According to r²SCAN, TlOsBr6 (R-3m) ([11-20] axis strained uniaxially by -0.75%) (remark: doubtful) has an electron effective mass of 2.07 m0.